Calculated properties

hexagonal gallium(III) nitride, manganese–phosphorus defect pair (MnGa–PN), charge 0, spin 2, about C3v symmetry, nucleus: Mn with 3 N at 1.99 Å and 1 P at 2.24 Å, part of the defect and with the most spin by DD-PBE0 on HSE06 geometries (remark: not checked against measurements) -> nuclear quadrupole coupling constant of ⁵⁵Mn 130 MHz